bare GaN (10-10) substrate, surface N atom (bonded to 3 Ga, and to Pt of the adsorbate; 0.1 Å above the adsorbate-free surface's top heavy atom) beside reacted Pt(MeCp)Me3 (split into C8H13Pt (on Ga and N) and CH3 (on Ga)), coverage = 1.01/nm2 by r2SCAN+rVV10 (remark: other products may be lower) => length of the shortest nitrogen–gallium bond 1.90 Å, maximum N–Ga bond length 1.96 Å, N–Pt bond length to the adsorbate 2.35 Å